| Crystal | Case | Method | Remark | s-like net spin within the atom's PAW radius [electrons] | p-electron spin moment of the atom within its PAW sphere [electrons] | d-orbital spin population in the atom's PAW sphere [electrons] |
|---|---|---|---|---|---|---|
| low-density a-InGaZnO4 (ρ = 4.75 g/cm³) | In atom (neighbours O at 2.05, 2.12, 2.13 and 2.42 Å; nearest metal Zn at 2.83 Å; 2.08 Å from the defect) with the most spin in its sphere at an O vacancy (charge +1; the missing O was bonded to 1 In, 1 Ga and 1 Zn; nearest metals Zn at 1.9 Å, In at 2.1 Å, Ga at 2.1 Å, Ga at 3.1 Å and Zn at 3.7 Å) | r2SCAN | a learned potential made the glass; this form is never the stable one in HSE06 | 0.150 | 0.093 | 0.001 |